Calculated properties

amorphous SiO₂ with 4.1 OH/nm², MoOCl4 adsorbed on a full inhibitor layer of ethanol (bound by EtOH + OH* → C2H5O* + H2O; 3.4 per nm²), 1.45 nm² cell
functional: r2SCAN+rVV10
remark: one patch of a glass that a learned potential made; the slab has a lower form
shortest distance from the molecule's Cl to the surface's O: 3.08 Å
height of the precursor's Mo above the undisturbed layer's top heavy atom: 0.2 Å
net Bader charge of the adsorbed molecule: -0.01 e